Relaxed structures from a DFT study of these cases:
- bis(ethylcyclopentadienyl)ruthenium adsorbed on a full inhibitor layer of butylphosphonic acid (bound by BuPO3H2 → PC4H10O3* + ½ H2; 5.4 per nm²) on bare Cu(111)
- the reaction Ru(EtCp)2 → C14H17Ru* + H* (by C-H scission; Ru(EtCp)2 = bis(ethylcyclopentadienyl)ruthenium) at a full inhibitor layer of butylphosphonic acid (bound by BuPO3H2 → PC4H10O3* + ½ H2; 5.4 per nm²) on bare Cu(111)
- the reaction Ru(EtCp)2 → Ru(EtCp)* + EtCp* (Ru(EtCp)2 = bis(ethylcyclopentadienyl)ruthenium) at a full inhibitor layer of butylphosphonic acid (bound by BuPO3H2 → PC4H10O3* + ½ H2; 5.4 per nm²) on bare Cu(111)
- the reaction [C4H9O3P]H* + Ru(EtCp)2 → [C4H9O3P]Ru(EtCp)* + EtCpH (Ru(EtCp)2 = bis(ethylcyclopentadienyl)ruthenium) at a full inhibitor layer of butylphosphonic acid (bound by BuPO3H2 → PC4H10O3* + ½ H2; 5.4 per nm²) on bare Cu(111)
- bis(ethylcyclopentadienyl)ruthenium adsorbed on a full inhibitor layer of butylphosphonic acid (bound by BuPO3H2 → PC4H10O3* + ½ H2; 5.4 per nm²), less one molecule per cell, on bare Cu(111)
- the reaction Ru(EtCp)2 → C14H17Ru* + H* (by C-H scission; Ru(EtCp)2 = bis(ethylcyclopentadienyl)ruthenium) at a full inhibitor layer of butylphosphonic acid (bound by BuPO3H2 → PC4H10O3* + ½ H2; 5.4 per nm²), less one molecule per cell, on bare Cu(111)
- the reaction Ru(EtCp)2 → Ru(EtCp)* + EtCp* (Ru(EtCp)2 = bis(ethylcyclopentadienyl)ruthenium) at a full inhibitor layer of butylphosphonic acid (bound by BuPO3H2 → PC4H10O3* + ½ H2; 5.4 per nm²), less one molecule per cell, on bare Cu(111)
- the reaction [C4H9O3P]H* + Ru(EtCp)2 → [C4H9O3P]Ru(EtCp)* + EtCpH (Ru(EtCp)2 = bis(ethylcyclopentadienyl)ruthenium) at a full inhibitor layer of butylphosphonic acid (bound by BuPO3H2 → PC4H10O3* + ½ H2; 5.4 per nm²), less one molecule per cell, on bare Cu(111)

They can include metastable forms and reference structures, such as a clean host or a free molecule. Learned potentials proposed many of the starting structures, and made any amorphous part.

A slab (C42Cu108H88O21P7Ru), relaxed in r2SCAN+rVV10 with the first 54 atoms held:
267
Lattice="13.0813 0 0 -6.5407 11.3288 0 0 0 32.5" pbc="T T F"
Cu 2.907 0 6
Cu 7.267 0 6
Cu 11.628 0 6
Cu 0.727 1.259 6
Cu 5.087 1.259 6
Cu 9.448 1.259 6
Cu -1.454 2.518 6
Cu 2.907 2.518 6
Cu 7.267 2.518 6
Cu 0.727 3.776 6
Cu 5.087 3.776 6
Cu 9.448 3.776 6
Cu -1.454 5.035 6
Cu 2.907 5.035 6
Cu 7.267 5.035 6
Cu -3.634 6.294 6
Cu 0.727 6.294 6
Cu 5.087 6.294 6
Cu -1.454 7.553 6
Cu 2.907 7.553 6
Cu 7.267 7.553 6
Cu -3.634 8.811 6
Cu 0.727 8.811 6
Cu 5.087 8.811 6
Cu -5.814 10.07 6
Cu -1.453 10.07 6
Cu 2.907 10.07 6
Cu 1.454 0 8.056
Cu 5.814 0 8.056
Cu 10.174 0 8.056
Cu -0.727 1.259 8.056
Cu 3.634 1.259 8.056
Cu 7.994 1.259 8.056
Cu 1.454 2.518 8.056
Cu 5.814 2.518 8.056
Cu 10.174 2.518 8.056
Cu -0.727 3.776 8.056
Cu 3.634 3.776 8.056
Cu 7.994 3.776 8.056
Cu -2.907 5.035 8.056
Cu 1.454 5.035 8.056
Cu 5.814 5.035 8.056
Cu -0.727 6.294 8.056
Cu 3.634 6.294 8.056
Cu 7.994 6.294 8.056
Cu -2.907 7.553 8.056
Cu 1.454 7.553 8.056
Cu 5.814 7.553 8.056
Cu -5.087 8.811 8.056
Cu -0.727 8.811 8.056
Cu 3.634 8.811 8.056
Cu -2.907 10.07 8.056
Cu 1.454 10.07 8.056
Cu 5.814 10.07 8.056
Cu 4.346 0.002 10.088
Cu 2.18 1.242 10.14
Cu 6.537 1.236 10.095
Cu 10.901 1.229 10.094
Cu 0.001 2.513 10.089
Cu 4.338 2.509 10.08
Cu 8.734 2.487 10.122
Cu 2.161 3.753 10.129
Cu 6.544 3.763 10.092
Cu 10.896 3.765 10.113
Cu 0.007 5.038 10.113
Cu 4.352 5.025 10.106
Cu 8.722 4.991 10.094
Cu -2.183 6.28 10.133
Cu 2.158 6.294 10.102
Cu 6.524 6.262 10.097
Cu -0.029 7.538 10.109
Cu 4.371 7.527 10.12
Cu 8.71 7.517 10.066
Cu -2.184 8.795 10.079
Cu 2.191 8.813 10.102
Cu 6.513 8.811 10.129
Cu -4.38 10.054 10.106
Cu -0.019 10.07 10.097
Cu 4.357 10.058 10.142
Cu 2.159 11.308 10.11
Cu 6.543 11.303 10.102
Cu -3.671 8.742 12.047
Cu 5.063 1.245 12.077
Cu 9.455 1.207 12.132
Cu 0.757 1.255 12.1
Cu 7.297 2.492 12.088
Cu 11.622 2.494 12.076
Cu 5.079 3.771 12.073
Cu -1.456 5.011 12.138
Cu 2.891 5.04 12.095
Cu 7.268 4.991 12.12
Cu 9.445 6.244 12.09
Cu 7.244 7.531 12.055
Cu 2.894 7.554 12.105
Cu 0.719 8.829 12.071
Cu -1.468 10.067 12.074
Cu -3.643 11.293 12.149
Cu 5.122 11.302 12.128
Cu 2.887 2.515 12.198
Cu 9.481 3.68 12.2
Cu 0.71 3.777 12.15
Cu 5.082 6.237 12.188
Cu 0.731 6.368 12.163
Cu -1.475 7.554 12.189
Cu 5.069 8.782 12.199
Cu 2.887 10.043 12.17
Cu 7.29 10.001 12.207
Cu 0.674 11.307 12.176
O 5.591 2.448 13.724
O -0.409 0.978 13.789
O 8.281 5.856 13.788
O 9.647 0.008 13.891
O -2.54 10.447 13.885
O -0.073 4.136 13.993
O -2.324 7.927 14.082
O 4.408 8.561 14.122
O 5.201 6.143 14.234
O 0.554 6.622 14.155
O 0.606 11.238 14.248
O 9.324 3.596 14.294
O -5.783 10.121 14.291
O 3.161 2.492 14.409
H 2.428 3.93 14.755
P 9.018 4.995 14.824
P 0.642 5.242 14.773
H -2.559 6.602 14.785
P -2.231 9.273 14.817
P 0.275 0.127 14.866
P 8.51 0.139 14.909
P 4.617 2.647 14.892
O 2.19 4.886 14.87
H -0.244 10.157 14.923
H 2.089 1.449 15.002
H 8.882 2.324 15.047
H 4.95 4.875 14.954
P 5.059 7.482 14.971
H 6.802 8.793 14.971
O -2.725 5.704 15.229
O -0.803 9.472 15.426
O 4.841 4.041 15.547
O 6.479 7.97 15.459
O 1.448 0.912 15.552
O 8.582 1.537 15.615
H -4.283 8.809 15.85
H 1.854 9.317 15.846
H 4.961 10.446 15.798
H 4.81 0.518 15.868
H 7.142 4.318 16.077
H 3.263 6.563 16.148
C 4.959 1.534 16.24
C -3.341 9.22 16.22
C 5.684 11.155 16.213
C 8.044 4.891 16.317
C 2.123 10.296 16.259
H 11.688 0.762 16.406
H 6.026 1.641 16.463
H -1.104 3.493 16.465
C 0.077 5.28 16.478
H -0.798 5.929 16.531
H 7.719 5.914 16.538
C 4.106 7.186 16.462
H -3.549 10.256 16.513
H 3.176 10.253 16.537
H 3.694 8.146 16.78
H 0.58 3.202 16.853
C -0.253 3.894 17.028
H 0.878 5.756 17.056
H -2.619 7.377 17.096
H 3.039 1.702 17.219
H 0.237 10.787 17.205
H 9.133 3.273 17.252
H 5.342 5.609 17.29
H 6.914 9.717 17.254
C -2.835 8.404 17.41
C 4.099 1.811 17.474
C 8.78 4.277 17.507
C 1.278 10.626 17.493
C 6.334 10.614 17.487
C 4.855 6.529 17.623
H 9.67 4.875 17.732
H 4.239 2.848 17.796
H -1.89 8.821 17.776
H 0.504 0.024 17.872
H 8.175 0.236 17.931
H 5.647 7.198 17.978
H 8.281 7.958 18.142
H 0.966 8.584 18.088
H 4.658 9.474 18.19
H -2.169 11.163 18.271
H 3.118 5.533 18.383
H 11.161 2.24 18.537
H 6.98 3.637 18.482
C -0.576 3.937 18.515
C -3.866 8.38 18.532
C 1.331 9.516 18.539
C 4.437 0.87 18.623
C 5.307 10.274 18.561
C 7.886 4.2 18.738
H -1.36 4.686 18.684
H 4.657 11.14 18.734
C 3.9 6.202 18.765
H 2.375 9.334 18.821
H -4.1 9.41 18.829
H 5.481 1.022 18.92
H -0.247 1.838 18.928
H 7.551 5.21 19.003
C -1.028 2.592 19.061
H 0.3 4.282 19.074
H 3.389 7.122 19.078
H 2.479 0.87 19.543
H -3.206 6.545 19.472
H -0.542 9.963 19.536
H 8.851 2.516 19.704
H 5.062 4.618 19.68
C -3.406 7.585 19.744
H 6.568 8.95 19.728
C 3.519 1.07 19.818
C 0.516 9.847 19.782
C 8.577 3.551 19.928
H 1.382 6.155 19.885
C 5.944 9.836 19.872
C 4.581 5.558 19.964
H -1.263 2.648 20.126
H 3.572 2.101 20.178
H 9.497 4.082 20.188
H -2.485 7.999 20.163
H 0.853 10.786 20.23
H 6.582 10.625 20.282
H 5.355 6.212 20.374
H -4.163 7.583 20.532
H 0.6 9.063 20.536
H 3.778 0.411 20.649
H 5.189 9.594 20.623
H -1.168 5.811 20.666
H 7.935 3.544 20.812
H 3.862 5.343 20.758
C 0.981 6.389 20.859
H 1.255 2.544 20.979
C -0.374 6.215 21.272
C 1.272 2.915 21.991
H -3.156 5.849 22.021
C 1.707 6.947 21.954
H 2.755 7.204 21.957
H 3.417 3.489 22.294
Ru 0.915 4.999 22.536
C -0.501 6.667 22.625
H -0.851 2.67 22.658
C 2.414 3.418 22.685
C 0.157 2.987 22.88
C -2.801 5.692 23.041
C 0.794 7.117 23.039
H -2.378 4.687 23.092
H -2.195 7.737 23.318
C -1.761 6.735 23.431
H 9.414 5.739 23.703
C 1.999 3.798 23.998
H 1.033 7.527 24.01
C 0.597 3.531 24.129
H -1.508 6.633 24.49
H 2.638 4.21 24.763
H -1.274 3.892 25.053
C -0.241 3.697 25.357
H 0.311 5.749 25.767
H -0.261 2.743 25.899
C 0.24 4.797 26.295
H 1.227 4.569 26.702
H -0.444 4.916 27.136
